First-principles data

Within r2SCAN+rVV10, a full inhibitor layer of dichlorodimethylsilane (bound by SiMe2Cl2 → SiC2H6* + 2 Cl*) on clean tungsten (110) surface (1.48 nm² cell, 2.0 molecules per nm²) (remark: its electronic state is in doubt) is found to have a work function Φ of 4.00 eV.
Within r2SCAN, an O atom (bonded to 1 In and 2 Ga at 1.84 to 2.24 Å) in amorphous In-Ga-Zn-O (In:Ga:Zn = 2:2:1) (defect-free, quenched sample 8) (remark: such values missed their lab check; a learned potential made the glass) is found to have a ¹⁷O quadrupolar coupling constant C_Q of -4.73 MHz and a ηQ of 0.59.
Within HSE06 (partly with r2SCAN force constants) + T-matrix and Boltzmann transport, interstitial B in C (Fd-3m) (charge -1, no free-carrier scattering, 1e20 defects/cm³) (remark: the same calculation in r2SCAN missed its lab check on dopants that give free carriers; from a small supercell, whose images affect the defect strongly) is found to have a 200 K lattice thermal conductivity of 1920 W m⁻¹ K⁻¹, a 400 K lattice thermal conductivity of 669 W m⁻¹ K⁻¹ and a 600 K lattice thermal conductivity of 517 W m⁻¹ K⁻¹.
Within rev-vdW-DF2, MoOI_ads → MoO_ads + I_ads on silicon-terminated Mo3Si(110) (remark: this method puts whole depositions too far uphill) is found to have a ΔrE for separately adsorbed species of 0.58 eV.
A surface O atom (bonded to Si, and to Hf of the adsorbate; 0.3 Å below the adsorbate-free surface's top heavy atom) beside the adsorbed product of the step O-HfCl3* + O → O-HfOCl2* + Cl (earlier: HfCl4 binds at O-H and loses Cl as HCl) on SiO2(101) (α-cristobalite, single SiOH: 4.9 nm⁻²) (coverage 0.61 per nm²) was studied in r2SCAN ΔSCF on r2SCAN+rVV10 geometries (remark: its lab check passed, but had no case like this; the product may have lower forms), where its BE(O 1s) relative to E_vac of the surface prior to adsorption (single-line experimental calibration) equals 537.42 eV, its O 1s core-level shift with respect to the substrate line equals -0.56 eV, its O 1s XPS shift due to initial-state effects, measured from the substrate's own peak equals 0.05 eV and its core-hole screening contribution to the O 1s BE shift relative to the substrate signal equals -0.61 eV.
Within HSE06 on r2SCAN geometries, the (111) intrinsic stacking fault in cubic SiC (silicon carbide) (#216) (under 2% tensile biaxial strain in the plane) is found to have an electron potential energy discontinuity at the fault, positive if higher on the cation-face side of 0.290 eV.
the gas-phase dissociative electron attachment e⁻ + MeC≡CMe → CH3CC + CH3⁻ (parent molecule: 2-butyne) was studied in CCSD(T)//ωB97X-D3(BJ) (remark: not checked against measurements), where its thermochemical threshold Eth(0 K) equals 5.30 eV.
Gd at the Y position (Gd_Y) in rhombohedral yttrium oxyfluoride (#166) was studied in r2SCAN (remark: may be far off, from a poor partition), where its net atomic charge of Gd from Bader analysis, defect charge state 0 equals 2.25 e, its net atomic charge of Gd from Bader analysis, defect charge state -1 equals 2.17 e and its net atomic charge of Gd from Bader analysis, defect charge state -2 equals 2.08 e.